Simulation summary

According to DFT-r2SCAN, the (001) surface of VP4 [C2/c] (ending in 2 P over V) has an empty surface states below conduction bottom of 0.17 eV and a tensile surface stress averaged over directions of 1.0 N/m.

According to r2SCAN+rVV10, the (021) surface of CsTmCdTe3 [Cmcm] (ending in half a plane of Tm over Te) (remark: 4f levels left out) has an empty surface states below conduction bottom of 0.18 eV and a tensile surface stress averaged over directions of 0.0 N/m.

According to r2SCAN+U, the (101) monoclinic Mg4MnO5 surface [C2/m] (terminated by Mg4MnO5 over Mg4MnO5) has an empty surface states below conduction bottom of 0.95 eV and a tensile surface stress averaged over directions of 3.6 N/m.

At the DFT-r2SCAN level, the (10-1) monoclinic SnRuTe surface [P21/c] (terminated by Sn over Te) shows an empty surface states below conduction bottom of 0.16 eV and a tensile surface stress averaged over directions of 0.8 N/m.

At the DFT-r2SCAN level, the (001) surface of Be2Sn2As3P [C2] (ending in half a plane of P over Be) shows an empty surface states below conduction bottom of 0.23 eV and a tensile surface stress averaged over directions of 0.7 N/m.

According to DFT-r2SCAN, the (11-3) surface of NaNd2IrO6 [P21/c] (ending in O over 2 O) (remark: 4f levels left out) has an empty surface states below conduction bottom of 0.10 eV and a tensile surface stress averaged over directions of 0.2 N/m.

According to r2SCAN+U, the (100) surface of LuTiO3 [Pnma] (ending in 2 O over Lu) has an empty surface states below conduction bottom of 0.26 eV and a tensile surface stress averaged over directions of 1.2 N/m.

According to DFT-r2SCAN, the (100) orthorhombic La2MgZnSe5 surface [Cmc21] (terminated by La2MgZnSe5 over La2MgZnSe5) has an empty surface states below conduction bottom of 0.26 eV and a tensile surface stress averaged over directions of 0.1 N/m.

According to DFT-r2SCAN, the (100) surface of MgIn2F4 [C2/c] (ending in In over F) has an empty surface states below conduction bottom of 0.21 eV and a tensile surface stress averaged over directions of 0.1 N/m.

At the r2SCAN+rVV10 level, the (103) orthorhombic ScAsS3 surface [Pnma] (terminated by S over As, S, 2 S, S, ScS and ScAs) shows an empty surface states below conduction bottom of 0.27 eV and a tensile surface stress averaged over directions of 0.1 N/m.

At the r2SCAN+rVV10 level, the (110) surface of Ga2TeSe4 [I4/m] (ending in half a plane of Te over Se) shows an empty surface states below conduction bottom of 0.15 eV and a tensile surface stress averaged over directions of 0.0 N/m.

At the r2SCAN+U level, the (001) orthorhombic Ni4Nb2O9 surface [Pbcn] (terminated by half a plane of Ni over O, O, O, Nb, Ni, 3 O, Ni, Nb, O, O, O and 2 Ni) shows an empty surface states below conduction bottom of 1.31 eV and a tensile surface stress averaged over directions of -2.4 N/m.

According to DFT-r2SCAN, the (001) monoclinic Li4Ca2MgSi2N6 surface [C2/m] (terminated by Li2Si over N) has an empty surface states below conduction bottom of 1.36 eV and a tensile surface stress averaged over directions of 1.2 N/m.

According to DFT-r2SCAN, the (011) monoclinic wolframite-type copper tungstate surface [P2/c] (terminated by O over Cu) has an empty surface states below conduction bottom of 0.44 eV and a tensile surface stress averaged over directions of -0.1 N/m.

According to DFT-r2SCAN, the (0001) surface of trigonal strontium zinc tantalate (Sr3ZnTa2O9) [P-3m1] (terminated by half a plane of Zn over Sr) has an empty surface states below conduction bottom of 0.58 eV and a tensile surface stress averaged over directions of -0.8 N/m.

At the DFT-r2SCAN level, the (131) surface of Mg5ZnO6 [C2/m] (ending in Mg5ZnO6 over Mg5ZnO6) shows an empty surface states below conduction bottom of 0.76 eV and a tensile surface stress averaged over directions of 3.6 N/m.

According to DFT-r2SCAN, the (10-11) surface of Sr2NBr [R-3m] (ending in half a plane of Br over Sr) has an empty surface states below conduction bottom of 0.51 eV and a tensile surface stress averaged over directions of 0.8 N/m.

According to DFT-r2SCAN, the (101) tetragonal Sr2Ca2P2O surface [I4/mmm] (terminated by half a plane of CaO over Sr) has an empty surface states below conduction bottom of 0.20 eV and a tensile surface stress averaged over directions of 0.5 N/m.

According to r2SCAN+rVV10, the (10-17) rhombohedral LaAgTeS surface [R-3m] (terminated by Ag over La) has an empty surface states below conduction bottom of 0.11 eV and a tensile surface stress averaged over directions of 0.5 N/m.

According to DFT-r2SCAN, the (110) monoclinic GdO2 surface [C2/m] (terminated by O over Gd) has an empty surface states below conduction bottom of 2.99 eV and a tensile surface stress averaged over directions of 0.9 N/m.

According to r2SCAN+rVV10, the (011) monoclinic ZrSnF6 surface [P2/c] (terminated by F (out of ZrF) over F, F, Zr (out of ZrF) and SnF) has an empty surface states below conduction bottom of 0.11 eV and a tensile surface stress averaged over directions of 0.3 N/m.

At the DFT-r2SCAN level, the (21-30) hexagonal Pr4NS3Cl3 surface [P63mc] (terminated by Cl (out of SCl) over SCl (out of PrNSCl), half a plane of Pr, half a plane of Pr, SCl, half a plane of Pr, PrN (out of PrNSCl), S (out of SCl) and SCl) (remark: 4f levels left out) shows an empty surface states below conduction bottom of 0.12 eV and a tensile surface stress averaged over directions of 0.3 N/m.

According to r2SCAN+U, the (120) surface of orthorhombic lithium iron silicate (Li2FeSiO4) [Pmn21] (terminated by Li over FeO, half a plane of O and LiO) has an empty surface states below conduction bottom of 0.12 eV and a tensile surface stress averaged over directions of -0.2 N/m.

According to DFT-r2SCAN, the (10-11) rhombohedral LiCa3OsO6 surface [R-3c] (terminated by half a plane of LiCa over O) has an empty surface states below conduction bottom of 0.25 eV and a tensile surface stress averaged over directions of -1.0 N/m.

At the r2SCAN+rVV10 level, the (001) surface of Ba3GeO [Pnma] (ending in 2 Ba over Ba) shows an empty surface states below conduction bottom of 0.15 eV and a tensile surface stress averaged over directions of 0.9 N/m.

According to DFT-r2SCAN, the (110) β-zinc pyrophosphate surface (terminated by 2 O over Zn) has an empty surface states below conduction bottom of 0.25 eV and a tensile surface stress averaged over directions of 2.2 N/m.

According to DFT-r2SCAN, the (110) orthorhombic Tb3GaO6 surface [Cmc21] (terminated by O over Tb) (remark: 4f levels left out) has an empty surface states below conduction bottom of 0.38 eV and a tensile surface stress averaged over directions of 0.1 N/m.

At the DFT-r2SCAN level, the (101) surface of Sr2MgN2 [Ibam] (ending in Sr over N) shows an empty surface states below conduction bottom of 0.89 eV and a tensile surface stress averaged over directions of 0.0 N/m.

At the r2SCAN+U level, the (010) surface of Ba2MnO3 [C2/c] (ending in half a plane of Mn4O2 over 2 O) shows an empty surface states below conduction bottom of 1.13 eV and a tensile surface stress averaged over directions of 0.8 N/m.

At the DFT-r2SCAN level, the (0001) rhombohedral SrZr4(AsO4)6 surface [R-3] (terminated by Zr over 3 O and 3 O) shows an empty surface states below conduction bottom of 0.35 eV and a tensile surface stress averaged over directions of 1.5 N/m.

At the DFT-r2SCAN level, the (110) monoclinic CuZn3O(PO4)2 surface [C2/m] (terminated by O over O) shows an empty surface states below conduction bottom of 0.64 eV and a tensile surface stress averaged over directions of 0.6 N/m.

According to DFT-r2SCAN, the (11-20) surface of BiScV2O8 [P-3m1] (ending in 2 O over BiScV2O4) has an empty surface states below conduction bottom of 0.19 eV and a tensile surface stress averaged over directions of 0.3 N/m.